1. zinc-blende GaN (F-43m), +3% uniaxial strain along [111], other dimensions held: r2SCAN+D3(BJ) calculated smallest direct gap 1.886 eV; vs experimental value: unstrained GaN (cubic, F-43m): band gap 3.3 eV